Simulation summary

4H-SiC, substitutional chlorine on the carbon site next to substitutional gallium on the silicon site, 4H polytype, charge +1, spin 1/2, on the hexagonal site of C and the hexagonal site of Si, about Cs symmetry, nucleus: Si with 4 C at 1.87 to 1.90 Å, 3.15 Å from the atom with the most spin, mean of 2 alike
functional: DD-PBE0 on HSE06 geometries
remark: the isotropic part lacks core polarization
isotropic ²⁹Si hyperfine coupling a: -23.9 MHz
axial ²⁹Si hyperfine coupling b (A∥ = a + 2b): -1.45 MHz

diamond cubic Si, zinc at a substitutional site next to a chromium interstitial defect, charge 0, spin 2, about Cs symmetry, nucleus: Si with 4 Si at 2.33 to 2.42 Å and 1 Cr at 2.54 Å, 2.54 Å from the atom with the most spin, mean of 2 alike
functional: PBEsol on HSE06 geometries
remark: the isotropic part lacks core polarization
isotropic ²⁹Si hyperfine coupling a: 5.11 MHz
axial ²⁹Si hyperfine coupling b (A∥ = a + 2b): 1.25 MHz